1. PtGe2 (platinum digermanide) (space group P21/c, monoclinic): GGA-PBEsol formation enthalpy -0.4 eV/atom
2. Ga8Al2N4As3P3 (space group Pm): HSE (remark: doubtful: it includes the strain energy of another functional's geometry) formation enthalpy -0.3 eV/atom
3. WIr3 (space group Pm-3m): GGA-PBEsol formation enthalpy -0.3 eV/atom
4. Ca2NF (calcium nitride fluoride) (space group Fd-3m, cubic): HSE formation enthalpy -2.1 eV/atom
5. Pd5Te (space group Cmmm, orthorhombic): HSE (remark: doubtful: it includes the strain energy of another functional's geometry) formation enthalpy -0.3 eV/atom
6. Ta3W3Al2 (space group R32): r²SCAN formation enthalpy -0.1 eV/atom
7. La2PtAs2 (space group P63/mmc): GGA-PBEsol formation enthalpy -1.4 eV/atom
8. BLa2Pd4Pt2 (space group I4/mmm, tetragonal): r²SCAN formation enthalpy -0.9 eV/atom
9. NbSn2Se5S (space group Cm): HSE06+D3(BJ) formation enthalpy -0.6 eV/atom
10. Bi2O6S (space group C2/c, monoclinic): HSE formation enthalpy -1.3 eV/atom
11. N2VY (space group P63/mmc, hexagonal): optPBE-vdW (remark: doubtful: it includes the strain energy of another functional's geometry) formation enthalpy -1.4 eV/atom
12. Sn2HgS3 (space group I4/mmm): GGA-PBEsol formation enthalpy -0.3 eV/atom
13. P3Pd4Sr2 (space group I-4m2, tetragonal): HSE (remark: doubtful: it includes the strain energy of another functional's geometry) formation enthalpy -1.0 eV/atom
14. ordered PbS0.2Se0.8 (space group I4/m, tetragonal): N12 (remark: doubtful: it includes the strain energy of another functional's geometry) formation enthalpy -0.5 eV/atom
15. ordered Ni2Ge0.5Si0.5 (space group Pmn21, orthorhombic): GGA-PBEsol formation enthalpy -0.5 eV/atom
16. Li2SSe2Si (space group Cmc21, orthorhombic): HSE formation enthalpy -1.0 eV/atom
17. AsCu2SbSr (space group P4/nmm, tetragonal): HSE (remark: doubtful: it includes the strain energy of another functional's geometry) formation enthalpy -0.6 eV/atom
18. AuCu4Pd5 (space group Amm2, orthorhombic): r2SCAN+D3(BJ) formation enthalpy -0.1 eV/atom
19. AuGa2Pt (space group Pmc21, orthorhombic): optB86b-vdW (remark: doubtful: it includes the strain energy of another functional's geometry) formation enthalpy -0.4 eV/atom
20. ordered K0.5Na0.5CuS (space group Imm2, orthorhombic): HSE formation enthalpy -0.8 eV/atom
21. B2Cr3 (space group P4/mbm, tetragonal): GGA-PBEsol formation enthalpy -0.5 eV/atom
22. Br5Cs2GeI (space group I4mm, tetragonal): HSE formation enthalpy -1.2 eV/atom
23. Ni2PtZr2 (space group P4/mbm, tetragonal): HSE (remark: doubtful: it includes the strain energy of another functional's geometry) formation enthalpy -0.8 eV/atom
24. Au2CaIn2 (space group I4/mmm, tetragonal): HSE (remark: doubtful: it includes the strain energy of another functional's geometry) formation enthalpy -0.5 eV/atom
25. V3Mo2Rh (space group P4/mmm): MACE-MPA-0 (machine-learned potential) formation enthalpy -0.2 eV/atom
26. AlY2Zn2 (space group P4/mbm, tetragonal): WC (remark: doubtful: it includes the strain energy of another functional's geometry) formation enthalpy -0.4 eV/atom
27. As4BiSb3Se4 (space group Cm, monoclinic): r2SCAN+D3(BJ) formation enthalpy -0.1 eV/atom
28. AgAl3Y4 (space group P4/mmm, tetragonal): r2SCAN+SOC (remark: doubtful: it includes the strain energy of another functional's geometry) formation enthalpy -0.4 eV/atom
29. Ir5Ru4V4 (space group I4/m, tetragonal): GGA-PBEsol formation enthalpy -0.3 eV/atom
30. W4Te5S3 (space group Cm): r²SCAN (remark: doubtful: it includes the strain energy of another functional's geometry) formation enthalpy -0.4 eV/atom
31. Hf6AlN (space group R-3): PET-OMAD-S (machine-learned potential) formation enthalpy -0.6 eV/atom
32. HfSeTa (space group P4/nmm, tetragonal): r2SCAN+rVV10 (remark: doubtful: it includes the strain energy of another functional's geometry) formation enthalpy -0.9 eV/atom